PBEsol run on triclinic Ti₅ScN₄ (111) in P-1 finished: workfunction = 3.24 eV
r2SCAN run on Pt4Zn in I4/m, (101) surface finished: workfunction = 5.09 eV
r2SCAN run on ZrZn3Al4 in P4/mmm, (111) surface finished: workfunction = 4.01 eV
r2SCAN run on orthorhombic Ru₂ThB₂ (111) in Fddd finished: workfunction = 3.13 eV